Computed values

formula	system	theory	remark	log10 of the uptake rate on Ru(0001) over that on Si3N4 (150 °C)	log10 of the uptake rate on Ru(0001) over that on Si3N4 (250 °C)	log10 of the uptake rate on Ru(0001) over that on Si3N4 (350 °C)
clean Ru(0001) vs. a-Si3N4 bearing 4.3 NH2/nm² and 4.3 NH/nm²	initial uptake of bis(2,4-dimethylpentadienyl)ruthenium after the inhibitor aniline (100 Pa; a layer with a one-molecule gap in each cell wherever it stays), precursor at 10 Pa	transition-state theory on rev-vdW-DF2//r2SCAN+rVV10 (no better than guessing on published processes)	this method missed its lab check on sticking probabilities; first steps on ideal surfaces, not a film's selectivity; one patch of a glass that a learned potential made; the slab has a lower form; this approach missed its lab check on selectivity; uptake on Ru(0001) may be too high	13.0	10.3	9.2